Computed values

According to RPBE, C at the Ru(0001)/TiN(001) coincidence interface (1.01 nm² of interface per solute atom, surface cell ratio 16:11, relative rotation 4.3°, residual TiN strain 3.1% / -0.2%) (remark: not checked against measurements; an idealized interface, with no sites tried inside the TiN) has a segregation energy from an interstitial site in bulk Ru (negative if bound) (most stable site) of -1.00 eV.